Simulation summary

1. MoHf4N2 (space group I4/mmm): r2SCAN E_form -1.2 eV per atom
2. K3NaO (space group Pm-3m): r2SCAN E_form -0.6 eV per atom
3. AlCsSb4 (space group Pnma): r2SCAN+rVV10 E_form -0.3 eV per atom
4. wurtzite-derived MnGeN2: r2SCAN E_form -0.4 eV per atom
5. VLiN2 (space group I-42d): r2SCAN E_form -1.0 eV per atom
6. MnCaSiS4 (space group I222): r2SCAN E_form -1.3 eV per atom
7. Ta2CuHS4 (space group Pmma): HSE06+D3 E_form -1.0 eV per atom
8. BeB4 (space group I4/m): r2SCAN E_form 1.1 eV per atom; vs experimental value: BeB4 (phase not stated): formation enthalpy -20.8 kcal/mol (298 K)
9. Rh3AsO12P2 (space group Cmcm): r2SCAN E_form -1.5 eV per atom
10. InZnNS (space group Pmn21): r2SCAN+rVV10 E_form -0.5 eV per atom
11. ReZnSr2O6 (space group I4/m): r2SCAN E_form -2.4 eV per atom
12. Ir2Mg3 (space group I4/mmm): PBEsol E_form -0.2 eV per atom